Computed values

DFT (PBEsol) predicts that In3AlSb2As2 (P3m1) has a bulk modulus B_0 of 51 GPa.
WC gives MgCa5Se6 (P-62m, #189) a calculated minimum direct energy gap of 2.195 eV.